Computed values

[DFT-PBE] LiCo2O4 (P2/m), Fe substituting for Co (site 2 of 2), 25% Fe: lattice parameter a = 4.857 Å, cell length b = 2.830 Å, cell length c = 5.184 Å, mean dopant-site bond length (CN = 6) = 1.880 Å, atomic volume change ΔΩ/Ω_0 = 0.547 %
[HSE06@PBE] Al₂Cl₃Ga₂P₃, thin film exposing the (100) face, about 10 Å thick, orientation given in the ordered crystal's axes, with antimony in place of the outermost phosphorus: calculated bandgap = 2.0 eV
[DFT-PBEsol] ordered BiSbSe₀.₅Te₂.₅, nanosheet: lattice parameter a = 4.240 Å, cell length b = 7.349 Å, distance between the outermost atomic planes = 7.461 Å
[DFT-PBEsol] Al2Cu (Cmcm), (010) surface, 17.5 Å film: work function Φ = 4.5 eV
[DFT-r2SCAN] cubic ordered Mg₀.₇₅Cd₀.₂₅ (Pm3̄m, cubic), (111) slab, slab thickness = 7.5 Å: work function Φ = 4.0 eV
[rev-vdW-DF2] tetragonal LiO₂Sb (P4mm, tetragonal), nanosheet, 1-layer: electron band mass = 0.35 m0
[DFT-PBEsol] rhombohedral ordered AgBiSe₁.₇₅S₀.₂₅ (R3m, rhombohedral): excess enthalpy over a mechanical mixture of R3̄m AgBiSe₂ and R3̄m AgBiS₂ = 2.558 meV per atom
[DFT-PBEsol] Ga4Sc3AlP8 (Fmm2): density = 3.237 g/cm³, mean nearest-neighbour (NN) spacing = 2.402 Å, lattice parameter a = 7.853 Å, cell length b = 7.854 Å, cell length c = 22.91 Å, mean separation ⟨d⟩ between aluminum and its 4 closest neighbors = 2.376 Å
[DFT-PBEsol] As₂Ni, thin film exposing the (001) face, ~9 Å thick, outermost Ni replaced by Co: DOS within ~0.2 eV of E_F = 0.561 states/eV per atom
[PET-MAD-S 1.6 (machine-learned potential)] tetragonal ordered HgSe₀.₅S₀.₅ (P4̄m2, tetragonal): bulk modulus B_0 = 50 GPa
[DFT-PBEsol] orthorhombic BC₂N (Pmm2, orthorhombic), N_B⁰ center, 32-atom supercell, referenced to the pure elements: E_form = 6.0 eV
[PET-MAD-S 1.6+D3(BJ) (machine-learned potential)] hexagonal ordered GaTe₀.₅Se₀.₅ (P6₃mc, hexagonal): ΔH_f = -0.5 eV/atom
[DFT-PBEsol] C54-Si₂Ti, (001) slab, slab thickness = 8.6 Å: DOS within ~0.2 eV of E_F = 0.765 states/eV per atom
[DFT-PBE] SrCaC2O6 (Pmc21) (remark: doubtful): hole effective mass (harmonic mean over directions) = 4.162 m0
[DFT (LDA)] triclinic AlN₄Sc₂Y (P1, triclinic): ΔH_f = -2.2 eV/atom
[DFT-PBEsol] cubic Ag₄LaLi₃ (Im3̄m, cubic): ΔH_f = 0.0 eV/atom
[optB88-vdW] As₂BaCu₂, thin film exposing the (101) face, about 8 Å thick, orientation given in the ordered crystal's axes, with phosphorus in place of the outermost arsenic: DOS within ~0.2 eV of E_F = 0.406 states/eV per atom
[DFT-PBEsol] monoclinic ordered Cs₂Sn₀.₅Ge₀.₅I₅.₅Cl₀.₅ (Cm, monoclinic): calculated bandgap = 0.0 eV
[DFT-PBEsol] rhombohedral C₅Ta₈ (R3̄m, rhombohedral): ΔH_f = -0.6 eV/atom
[DFT-PBEsol] AgSn2 (Fm-3m), In substituting for Sn, 1 in 16: substitutional energy = -0.1 eV
[DFT (LDA)] trigonal HfSTe (P3m1, trigonal): DOS within ~0.2 eV of E_F = 0.245 states/eV per atom
[PBE+D3] trigonal LaLuO₃ (P3m1, trigonal), (112̄0) slab, slab thickness = 3.8 Å: ionization potential (IP) = 4.4 eV
[rigid-ion Morse (force field)] tetragonal ordered Ba₀.₅Sr₀.₅TiO₃ (I4mm, tetragonal) (remark: doubtful): V/N = 12 Å³ per atom
[PBE+D3(BJ)] orthorhombic CaGeSr (Pnma, orthorhombic): calculated minimum direct band gap = 0.466 eV
[DFT-r2SCAN] orthorhombic ordered LaNiGa₁.₅Al₀.₅ (Cmmm, orthorhombic) (remark: doubtful: it includes the strain energy of another functional's geometry): ΔH_f = -0.7 eV/atom
[RPBE] trigonal ordered In₀.₅Ga₀.₅N (P3m1, trigonal), (112̄0) slab, slab thickness = 6.7 Å: ionization potential (IP) = 5.2 eV
[DFT (LDA)] monoclinic ordered W₀.₅Mo₀.₅O₂ (Cm, monoclinic): calculated bandgap = 0.8 eV
[DFT (LDA)] tetragonal Ag₃Li (I4/mmm, tetragonal), (100) slab, slab thickness = 4.0 Å: work function Φ = 4.4 eV
[DFT-PBEsol] monoclinic HfSe₂ (P2₁/c, monoclinic), (001) slab, slab thickness = 9.7 Å: calculated bandgap = 0.9 eV; vs experimental value: bulk HfSe2 (phase not stated): band gap 1.13 eV (single crystal, 298 K, indirect, E perpendicular to c, optical transmission)
[DFT-PBEsol] ZnO (F-43m): polycrystalline longitudinal sound velocity = 5.876 km s⁻¹, aggregate shear-wave velocity V_S = 2.610 km s⁻¹, θ_D^el = 384.6 K; vs experimental value: ZnO (P63mc): transverse speed of sound 2.86 km/s (298 K), Debye temperature 419 K (298 K, from elastic constants, sound velocities); ZnO (hexagonal, point group 6mm, P63mc): longitudinal speed of sound 6.4 km/s (single crystal, extensional mode)
[DFT-PBEsol] monoclinic ordered LuTa₀.₅Nb₀.₅O₄ (P2, monoclinic): calculated largest E_g near the Fermi energy = 3.501 eV, calculated energy gap between occupied and unoccupied states = 3.501 eV
[TPSS] Mg3ZnCd2Te6 (P31m): electron band mass = 0.13 m0